Crystal; Case; Method; Remark; Transition level above valence band of amorphous Si3N4 (+2/0) [eV]
missing O atom near the SiO2-on-Si3N4 interface; 0.2 Å deep in the a-SiO2 layer measured from interface 2, bonded to 2 Si; HISS; "one site in one model; the defect moves or rebonds away from this site; the same calculation in HSE06 missed its lab check"; 0.63